Compound & Symmetry & Theory & Result \\
\hline
rhombohedral Li$_{2}$SrPuO$_{6}$ & R$\bar{3}$ & r2SCAN & formation enthalpy -2.35 eV per atom \\
tetragonal Pd$_{7}$ZnAs$_{2}$ & I4/mmm & r2SCAN & spectral reflectance R(λ) at 450 nm 54 %; spectral reflectance R(λ) at 550 nm 53 %; spectral reflectance R(λ) at 633 nm 60 %; spectral reflectance R(λ) at 650 nm 61 % \\
orthorhombic CuPtPS$_{2}$ & Cmc2$_{1}$ & r2SCAN & shear modulus μ 56.2 GPa; Young's modulus (Y) 147 GPa; Poisson's ratio ν 0.31; mass density 7.08 g/cm³; B 129 GPa; universal anisotropy index A^U 0.59 \\
orthorhombic Ca$_{2}$Cu & Pnma & r2SCAN & interband contribution to ε$_{2}$ at 3 eV 3.7; interband contribution to ε$_{2}$ at 5 eV 2.9 \\
tetragonal Sc$_{2}$MgGa$_{2}$ & P4/mbm & r2SCAN & spectral reflectance R(λ) at 450 nm 48 %; spectral reflectance R(λ) at 550 nm 54 %; spectral reflectance R(λ) at 633 nm 55 %; spectral reflectance R(λ) at 650 nm 55 % \\
orthorhombic Rb$_{2}$WS$_{4}$ & Pnma & r²SCAN+rVV10 & electron effective mass m* 1.20 m_e \\
tetragonal TiPd$_{3}$Zn$_{2}$ & P4/mmm & r2SCAN & hyperbolic spectral bandwidth Δ(ħω) 0.00 eV; interband ε$_{2}$ averaged over 800–2500 nm 39 \\
Y5RuPd2 & Pbam & r2SCAN & ε$_{1}$ at 633 nm -0.52; imaginary dielectric function ε$_{2}$(633 nm) 14 \\
NaAcCr2O8 & I-4m2 & r2SCAN & electron effective mass m* 1.50 m_e \\
rhombohedral KNF$_{6}$ & R$\bar{3}$m & r2SCAN & N–F nearest-neighbor distance 1.56 Å; K–F nearest-neighbor distance 2.90 Å \\
tetragonal Mn$_{2}$GeSe$_{4}$ & I$\bar{4}$ & r²SCAN+rVV10 & density of states effective mass for electrons 0.75 m_e; effective density of states in the conduction band at 300 K 1.6e+19 cm⁻³; spacing of the two lowest conduction bands in the spin channel of the CBM 1.00 eV; energy separation to the opposite-spin conduction band minimum 0.03 eV; m$_{h}$* 0.99 m_e; valence-band density-of-states effective mass 2.6 m_e \\
orthorhombic Y$_{2}$IrAuIn$_{4}$ & Amm2 & r2SCAN & Ir–In nearest-neighbor distance 2.74 Å; Au–In nearest-neighbor distance 2.80 Å; Y–Ir nearest-neighbor distance 3.04 Å; Y–Au nearest-neighbor distance 3.05 Å \\
tetragonal Ti$_{3}$NbPt$_{12}$ & P4/mmm & r2SCAN & resistivity–mean free path product along the worst axis 38.3 ×10⁻¹⁶ Ω m² \\
trigonal RbNaIrBr$_{6}$ & P312 & r²SCAN+rVV10 & VB1–VB2 splitting in the spin channel of the VBM 0.03 eV \\
CsKHI3 & Cmcm & r²SCAN+rVV10 & computed minimum direct band gap with spin-orbit coupling 3.76 eV \\
triclinic C$_{18}$H$_{18}$O$_{4}$ & P$\bar{1}$ & r²SCAN+rVV10 & effective electron mass at 25° to the a direction 7.0 m_e; effective mass of electrons at an angle of 8° to [1$\bar{1}$0] 20 m_e \\